Simulation summary

Compound & Space group & Method & Average volume per atom [Å³/atom] \\
\hline
CuTlO2 & #194 & DFT (PBE) & 16.1 \\